Calculated properties

## VSe (space group #194)
HSE03 results
remark: not the ground state
highest spin moment of any atom: 2.459 Bohr magnetons